Computed values

Compound & Space group & Functional & net magnetization [μ_B/atom] \\
\hline
CoPt2Zn intermetallic & P4mm, #99 & MVS & 0.53 \\